r2SCAN predicts that the (114) surface of Ho3Ga8 in Immm has an adsorption energy of whole H2 in r2SCAN of -0.24 eV.
r2SCAN predicts that the (1 0 1) facet of MgRhSi in Pnma has an adsorption energy of whole H2 in r2SCAN of -0.07 eV.
r2SCAN predicts that the (0 0 1) facet of Nb$_3$Si$_5$As in C2 has an adsorption energy of whole H2 in r2SCAN of -0.54 eV.
r2SCAN predicts that the (101) surface of InRh12Sb10Se13 in P1 has an adsorption energy of whole H2 in r2SCAN of -0.64 eV.
r2SCAN gives the (0 1 1) facet of MoO$_2$ in Pnma an adsorption energy of whole H2 in r2SCAN of -0.38 eV.
r2SCAN gives the (0 2 1) facet of C49 ZrSi$_2$ an adsorption energy of whole H2 in r2SCAN of -0.09 eV.
r2SCAN gives the (110) surface of La3Cu4Sn4 in Immm an adsorption energy of whole H2 in r2SCAN of -0.15 eV.
r2SCAN predicts that the (0 0 1) facet of La$_4$Cu$_3$Ge$_2$O$_6$ in C2/m has an adsorption energy of whole H2 in r2SCAN of -0.09 eV.
r2SCAN predicts that the (1 1 0) facet of Ga$_{32}$As$_{31}$ in P$\bar{4}$3m has an adsorption energy of whole H2 in r2SCAN of -0.05 eV.
r2SCAN gives the (1 0 0) facet of Na$_3$SrNb$_4$O$_{12}$ in Im$\bar{3}$ an adsorption energy of whole H2 in r2SCAN of -0.15 eV.
r2SCAN gives the (11-20) surface of NdMo6O2S6 in R-3 an adsorption energy of whole H2 in r2SCAN of -0.33 eV.
r2SCAN gives the (110) surface of Mg2RhAuSb2 in I-42d an adsorption energy of whole H2 in r2SCAN of -0.07 eV.
r2SCAN predicts that the (1 0 0) facet of Ca$_3$Mo$_2$O$_7$ in Cmc2$_1$ has an adsorption energy of whole H2 in r2SCAN of -0.13 eV.
r2SCAN predicts that the (0 1 1) facet of CoNi$_3$Ge$_4$ in Pm has an adsorption energy of whole H2 in r2SCAN of -0.33 eV.
r2SCAN predicts that the (110) surface of Cu4Pd12S7 in I-43m has an adsorption energy of whole H2 in r2SCAN of -0.72 eV.
r2SCAN gives the (1 0 0) facet of Sr$_2$LaTaO$_6$ in P2$_1$/c an adsorption energy of whole H2 in r2SCAN of -0.12 eV.
r2SCAN gives the (311) surface of VNiSb in F-43m an adsorption energy of whole H2 in r2SCAN of -0.59 eV.
r2SCAN predicts that the (10-17) surface of Mg3B2O2 in R-3m has an adsorption energy of whole H2 in r2SCAN of -0.25 eV.
r2SCAN gives the (1 1 0) facet of ordered RhIn$_{0.5}$Al$_{0.5}$ in Fm$\bar{3}$m an adsorption energy of whole H2 in r2SCAN of -0.60 eV.
r2SCAN gives the (1 1 2) facet of Sc$_2$Pt$_2$SnTe in P$\bar{4}$m2 an adsorption energy of whole H2 in r2SCAN of -0.30 eV.
r2SCAN gives the (3$\bar{1}$$\bar{2}$4) facet of Ba$_2$La$_{12}$PdTe$_{13}$ in R$\bar{3}$ an adsorption energy of whole H2 in r2SCAN of -0.17 eV.
r2SCAN gives the (110) surface of BiReO4 in Cmcm an adsorption energy of whole H2 in r2SCAN of -0.23 eV.
r2SCAN predicts that the (1 0 0) facet of B-Ta$_2$O$_5$ has an adsorption energy of whole H2 in r2SCAN of -0.13 eV.
r2SCAN predicts that the (0001) facet of NiRhCu$_2$ZnAl$_3$ in R3m has an adsorption energy of whole H2 in r2SCAN of -0.20 eV.
r2SCAN gives the (11$\bar{2}$0) facet of Rh$_5$CuIn$_6$ in P$\bar{3}$m1 an adsorption energy of whole H2 in r2SCAN of -0.47 eV.
r2SCAN gives the (01$\bar{1}$4) facet of La$_5$Pt$_2$Bi$_5$ in P$\bar{3}$m1 an adsorption energy of whole H2 in r2SCAN of -0.14 eV.
r2SCAN gives the (10$\bar{1}$2) facet of SrPdAs in P6$_3$/mmc an adsorption energy of whole H2 in r2SCAN of -0.18 eV.
r2SCAN predicts that the (01-12) surface of BaW6O12 in R-3 has an adsorption energy of whole H2 in r2SCAN of -0.26 eV.
r2SCAN predicts that the (0001) facet of ordered Ga$_{1.5}$Al$_{0.5}$O$_3$ in R$\bar{3}$ has an adsorption energy of whole H2 in r2SCAN of -0.12 eV.
r2SCAN gives the (010) surface of Rh3SbTe2 in Cmcm an adsorption energy of whole H2 in r2SCAN of -0.13 eV.
r2SCAN gives the (0 0 1) facet of NiCu$_4$Ge in P2$_1$/m an adsorption energy of whole H2 in r2SCAN of -0.36 eV.
r2SCAN gives the (0001) facet of Pd$_2$V$_5$Mo$_2$N$_6$ in P3m1 an adsorption energy of whole H2 in r2SCAN of -0.16 eV.